{"formula": "(11-22) grain boundary in ruthenium with interstitial carbon at both site 2 and site 3", "xc": "PET-MAD (a learned potential)", "segregation energy normalized by the number of defects [eV]": -0.83, "grain-boundary energy γGB [J/m^2]": -0.59, "excess volume ΔV/A [Å]": 0.380}
{"formula": "oxygen on Rh(111), after 100 L of O2 at 600 K", "xc": "the mean of r2SCAN and BEEF-vdW", "incremental adsorption energy per atom for the last O atoms [eV]": -1.39, "mean adsorption energy of oxygen [eV]": -1.65}
{"formula": "B hopping along Si⁰-Si²⁺-O at a thick rough Si(001)/SiO2 interface, model C (entry 34: Si-Si 2.36 Å, Si-O-Si 138°)", "xc": "r2SCAN (VASP, relaxed, arrangements: 3)", "reaction energy of the hop [eV]": -1.38}
{"formula": "O-decorated (21-30) grain boundary of Ru (interstitial site no. 2)", "xc": "r2SCAN meta-GGA", "excess volume ΔV/A [Å]": 0.423, "specific resistance AR [fΩ m²]": 0.779}
{"formula": "Sn-for-Si substitution at plane 4, site 1 (4-fold coordinated by Si) in a-Mo0.33Si0.67-on-Si contact sample 2", "xc": "r2SCAN (VASP, relaxed)", "segregation energy with respect to a bulk site [eV]": -0.06, "change in n-type Schottky barrier height [eV]": -0.137, "dopant-induced volume change ΔV [Å³]": 9.37}
{"formula": "atom of selenium inserted among 1 Ti, 4 Ge and 4 Si neighbours in a void of the amorphous Ti0.50(Si,Ge)0.50 contact film on Si0.5Ge0.5 (sample no. 3, site no. 1)", "xc": "r2SCAN (our DFT code, on VASP's structure)", "segregation energy with respect to a bulk site [eV]": -1.59, "change in n-type Schottky barrier height [eV]": 0.047}
{"formula": "oxygen on a monolayer of Re on Re on Al(111)", "xc": "RPA (VASP, free layers: 3, layers: 6)", "adsorption energy of oxygen at a coverage of 1/4 ML [eV]": -3.66}
{"formula": "O_ads on (110)-oriented Fe", "xc": "r2SCAN (VASP, four layers)", "adsorption energy of oxygen at a coverage of 1/4 ML [eV]": -3.67}
{"formula": "a Σ11(332) grain boundary in W with O in hole 2 and P in hole 3", "xc": "LDA (CP2K, on a learned potential's structure)", "specific resistance AR [fΩ m²]": 1.734}
{"formula": "wide sample 4 of the a-Ti0.50(Si,Ge)0.50/Si0.5Ge0.5 interface with the Ge atom at film site 6 replaced by Sb (coordination shell of 5 Ti, 1 Ge and 1 Si)", "xc": "HSE06 (our DFT code, unrelaxed)", "segregation energy with respect to a bulk site [eV]": -1.26, "change in n-type Schottky barrier height [eV]": -0.009}
{"formula": "a Σ11(113) grain boundary in Rh with N in hole 1, in a 2-fold cell", "xc": "r2SCAN (our DFT code, on a learned potential's structure, mesh ang: 48)", "segregation energy normalized by the number of defects [eV]": -0.35}
{"formula": "Mo Σ13(320) GB (configuration 2)", "xc": "r2SCAN (our DFT code, on a learned potential's structure, mesh ang: 32)", "grain-boundary energy γGB [J/m^2]": 2.198}
{"formula": "Ga jump along the O-Si⁴⁺-O unit around site 30 (Si-O-Si bond angles of 169° and 150°) in model E of the Si(110)-SiO2 interface with a total charge of +1", "xc": "HSE06 hybrid DFT", "E_form vs. the atom in crystalline Si and a host of equal charge [eV]": 2.20}
{"formula": "Σ5(310) boundary in Co with co-segregated P (interstitial position 2) and N (open substitutional position)", "xc": "r2SCAN (our DFT code, mesh ang: 32, transmission mesh ang: 130)", "specific resistance AR [fΩ m²]": 1.310}
{"formula": "silicon atom hopping along the O-Si⁴⁺-O linkage around site 13 (Si-O-Si bond angles of 120° and 151°) in an amorphous SiO2 network with one oxygen vacancy", "xc": "HSE06 hybrid DFT", "defect formation energy E_form, taking the atom in crystalline silicon as the reference [eV]": 4.50, "reaction energy of the hop [eV]": -0.04, "migration barrier [eV]": 1.44}
{"formula": "oxygen adlayer on an Ir(111) slab strained by -1.3%", "xc": "the mean of r2SCAN and BEEF-vdW", "adsorption energy of oxygen at a coverage of 1/4 ML [eV]": -1.51, "oxygen adsorption energy for the coverage step from 1/4 to 1/2 ML [eV]": -1.22, "incremental adsorption energy of O from 1/2 to 1 ML coverage [eV]": -0.11, "work function change at 1/4 ML [eV]": 0.29, "perpendicular O–substrate stretch at θ = 1/4 ML [cm⁻¹]": 504, "energy cost of switching the first and second atomic layers with O on the surface [eV atom⁻¹]": 0.00}